* tetragonal LaPd2Sb2 in P4/nmm, (103) face: r2SCAN E_surf 0.83 J m⁻²
* orthorhombic BO6Sc3 in Pnma: r2SCAN computed E_gap 4.82 eV
* tetragonal CaP2Pd2 in I4/mmm, (112) face: r2SCAN adsorption energy E_ads of H at the r2SCAN level -0.32 eV, energy of adsorption of CO (r²SCAN meta-GGA) -1.171 eV, difference in adsorption energy (H minus CO) at the r2SCAN level 0.85 eV
* monoclinic Ba2In2Sb3 in C2/m: r2SCAN+rVV10 elongation of the equilibrium crystal habit 1.02, ECS flatness 1.129, percentage of total facet area from the dominant form in the equilibrium morphology 14 %, weighted surface energy γ̄ (Wulff shape) 0.50 J m⁻², formation energy of a 5 nm nanoparticle -0.665 eV atom⁻¹, Wulff crystal sphericity 0.94
* wurtzite cadmium(II) selenide in P6_3mc: r2SCAN+rVV10 ρ_calc 5.59 g/cc, E_compound − E_competing phases -376 meV per atom, energy of cohesion 2.74 eV atom⁻¹; vs experiment: density 5.68 g/cm³ (hexagonal, single crystal, 293 K), cohesive energy 484 kJ/mol (heats of formation)
* orthorhombic cadmium diarsenide in Pna2_1, (110) face: r2SCAN+rVV10 E_surf 0.56 J m⁻²
* orthorhombic Cu2S2Se2SiZn in Pmn2_1: r2SCAN cell volume per atom 19.5 Å3/atom
* orthorhombic NbPSc in Pnma, nitrogen interstitial (N(i)): r2SCAN N–host binding energy for a single guest atom 0.74 eV, change in cell volume induced by one extra nitrogen atom 8.8 Å³, total magnetic moment of the cell with one extra N atom relative to the pristine cell 0.00 Bohr magnetons
* tetragonal Ba2Nb5O9 in P4/mmm, (001) face: r2SCAN adsorption energy E_ads of H at the r2SCAN level 0.03 eV
* monoclinic BF7Sn2 in P2_1/c: r2SCAN+rVV10 G 10 GPa, Young's modulus of elasticity 25 GPa
* monoclinic dithallium tritelluride in C2/c: r2SCAN+rVV10 ρ_calc 7.84 g/cc, E_compound − E_competing phases -3 meV per atom, energy of cohesion 2.65 eV atom⁻¹; vs experiment: Tl2Te3 (monoclinic, Cc): density 7.988 g/cm³ (X-ray density, X-ray diffraction)
* RbFe2Se3 in Cmcm: r2SCAN formation energy -0.81 eV atom⁻¹
* YSc2N3 in P-3m1: DD-RSH-CAM with spin-orbit coupling computed difference between the lowest direct and fundamental band gaps (E_dir − E_g) in DD-RSH-CAM 0.84 eV
* monoclinic Cu2MoO5 in C2/m, neutral oxygen vacancy (VO): r2SCAN change in net magnetic moment per vacancy 0.00 Bohr magnetons
* monoclinic F7Sb2 in P2_1/m, (011) face: r2SCAN+rVV10 E_surf 0.27 J m⁻²
* monoclinic Mg4Zr in C2/m: r2SCAN ρ_calc 2.80 g/cc, E_compound − E_competing phases 7 meV per atom, energy of cohesion 2.51 eV atom⁻¹, DOS(E_F) 0.41 per eV per atom
* monoclinic O11Sb2Ti4 in C2/c: r2SCAN ρ_calc 4.82 g/cc, E_compound − E_competing phases 18 meV per atom, energy of cohesion 5.98 eV atom⁻¹
* orthorhombic NbNi in Pmma: r2SCAN+rVV10 computed E_gap 0.00 eV
* orthorhombic OsTi5 in Cmmm: r2SCAN G 70 GPa, Young's modulus of elasticity 182 GPa
* orthorhombic SiWZr in Pnma, (112) face: PBEsol work function φ 4.26 eV
* orthorhombic Ga20InLa11O48 in F222: HSE06 computed smallest direct band-gap energy E_g,dir 4.62 eV, computed band gap including spin-orbit coupling 4.61 eV, ρ_calc 6.30 g/cc, E_compound − E_competing phases 10 meV per atom
* orthorhombic Cu4Er3Si4 in Immm: r2SCAN cell volume per atom 16.3 Å3/atom
* triclinic Ba3NbO6 in P1: r2SCAN bulk modulus K 83 GPa
* orthorhombic As2BaZn2: r2SCAN donor level depth E_C − E_D (hydrogenic model) 12.2 meV, donor Bohr radius 24.9 Å, effective static dielectric constant seen by a point charge 22.6